Computed values

1. stannite-type silver zinc tin sulfide: HSE06 with spin-orbit coupling where it matters, averaged at 300 K, over all directions average hole effective mass (HSE06) 0.85 m₀